First-principles data

orthorhombic Pca21 ZrO$_{2}$ in which Ge occupies 12.5% of the cation sites as a cluster of neighbouring dopants (supercell of Zr$_{28}$Ge$_{4}$O$_{64}$, σ$_{ij}$ = 0 for all components) was studied in HSE (remark: not checked against measurements), where its mean high-frequency relative permittivity equals 4.59.
Within TASK on r2SCAN geometries, the P42/mnm phase of SnO$_{2}$ in which molybdenum substitutes for 3.12% of the tin atoms (8.6×10²⁰ dopants per cm³) (neutral dopants arranged periodically, fixed undoped r2SCAN cell, without spin-orbit interaction) (remark: the same calculation in HSE06 missed its lab check; other states lie between the host-like edges) is found to have a computed doping-induced band gap change between the host-like band edges of 0.104 eV.
A C atom (in C2H4O2; bonded to 2 O and C, and to Ge of the surface) of reacted acetic acid (inserted into a surface Ge-Si bond) on Si0.5Ge0.5(100), with OH on each dimer's Si and H on its Ge, on alternate sides of the row (coverage 0.82 per nm²) was studied in PBEsol ΔSCF on r2SCAN+rVV10 geometries (remark: not checked against measurements; one random arrangement of the alloy; other products may be lower), where its ΔBE(C 1s) vs. C bonded to 2 O and C in AcOH(g) equals -3.37 eV.
the aqueous cleavage of the Si-N bond of Si(OSi(OH)3)(OH)2-NHSiH3 (a cluster model of nitride with silica on it) by HF (3 further explicit waters, etchant at 1 mol/L, associative path) was studied in ωB97M-V/C-PCM//B3LYP-D4 (remark: this method missed its lab check; ωB97M-V's Si-N barriers are far below those from measured etch rates), where its Gibbs free energy barrier at 25 °C (largest rise from the reactants or any preceding minimum) equals 36.8 kJ/mol and its log10 k (Eyring, per bond, k in s⁻¹, 25 °C, 1 M etchant) equals 6.3.
Within r2SCAN+rVV10//rev-vdW-DF2, CH3CH(CH2)CH3 adsorbed on Al-terminated θ-CuAl2(001) (remark: the same calculation in rev-vdW-DF2 missed its lab check) is found to have an E$_{form}$ using CH$_{4}$ gas and H$_{2}$ gas as references of 2.29 eV.
Within HSE06 on r2SCAN+rVV10 geometries, TiO$_{2}$ in the rutile structure with Al on 2 of the Ti sites and Li on 2 of the interstitial sites in 8 formula units (energetically preferred among sampled configurations, mechanically free, C2 structure) (remark: not checked against measurements) is found to have a computed VBM–CBM gap of 3.95 eV.
The reaction imidazole → N2C3H3* + H* (by N-H scission) on OH-terminated amorphous Al$_{2}$O$_{3}$ (7.2 OH nm⁻²) (supercell area 1.11 nm², p$_{gas}$ = 10 Pa) was studied in transition-state theory on optB88-vdW//r2SCAN+rVV10 (remark: r2SCAN+rVV10 missed its lab check on sticking probabilities; one patch of a glass that a learned potential made; the product can fall back, so it assumes a further step that takes 1 s; the product is barely a minimum; the slab has a lower form; with estimated vibrations), where its base-10 logarithm of the per-site net rate in s⁻¹ at 150 °C, assuming no competing reactions equals -22.4, its base-10 logarithm of the per-site net rate in s⁻¹ at 250 °C, assuming no competing reactions equals -18.4, its base-10 logarithm of the per-site net rate in s⁻¹ at 350 °C, assuming no competing reactions equals -16.8 and its base-10 logarithm of the per-site net rate in s⁻¹ at 450 °C, assuming no competing reactions equals -16.4.
The reaction Si3H8(g) → SiH(SiH3)2* + H* (dissociative adsorption) at two neighbouring rebonded atoms at a step's foot (bare Si and bare Si) on adsorbate-free Si(001)-2×1 with SB steps in the rebonded configuration (in-plane supercell area 4.73 nm²) was studied in r2SCAN+rVV10 (remark: other bonds change too; the steps were kept buckled, though a level form with spins is lower in some methods), where its transition-state interatomic distance of the Si–Si bond made in the reaction equals 3.22 angstrom, its TS distance between the H and Si atoms that become bonded equals 1.75 angstrom, its transition-state interatomic distance of the Si–H bond broken in the reaction equals 1.66 angstrom and its lower-bound estimate of the transition structure's imaginary frequency equals 53 cm-1.
Within r²SCAN, an O atom (of a hydroxyl; neighbours In at 2.24 Å (which has 6 O), In at 2.40 Å (6 O), In at 2.44 Å (6 O); H at 0.967 Å; 0.97 Å from the defect) at an O vacancy holding two H (charge +2; as one H on metal and a hydroxyl; the missing O was bonded to 4 In; nearest metals In at 2.1 Å, In at 2.2 Å, In at 2.3 Å, In at 2.3 Å and In at 3.4 Å) in amorphous 10:1:1 indium-gallium-zinc oxide (remark: such values missed their lab check; a learned potential made the glass) is found to have a ¹⁷O NMR quadrupolar coupling parameter C_Q of -6.50 MHz and a η (EFG) of 0.79.
Within r2SCAN+rVV10, Si(nPr)Cl3 adsorbed on α-cristobalite SiO2(101) with 4.9 single silanols per nm² (associative (non-dissociative) adsorption at 0.61 nm⁻²) is found to have a total Bader charge summed over the adsorbate atoms, net of nuclear charge of 0.03 e and an E$_{vac}$(after adsorption) − E$_{vac}$(before adsorption) of -0.04 eV.
An O atom (bonded to 2 Ga and 1 Zn; 2.49 Å from the defect) at an O vacancy holding two H (charge +2; as one H on metal and a hydroxyl; the missing O was bonded to 3 Ga; nearest metals Ga at 1.6 Å, Ga at 2.1 Å, Ga at 2.7 Å, Ga at 2.9 Å and In at 3.4 Å) in melt-quenched amorphous InGaZnO$_{4}$ (quench rate 3 K/ps) was studied in r²SCAN (remark: such values missed their lab check; a learned potential made the glass; includes a lasting rearrangement of the glass), where its ¹⁷O NMR quadrupolar coupling parameter C_Q equals -4.34 MHz and its η (EFG) equals 0.51.
An In atom (bonded to 4 O at 2.01 to 2.13 Å) in amorphous 2:1:1 indium-gallium-zinc oxide (defect-free quenched configuration #1) was studied in HSE06 on r2SCAN geometries (remark: such values missed their lab check, which had only other elements; a learned potential made the glass), where its ¹¹⁵In quadrupolar coupling constant C_Q equals 221 MHz.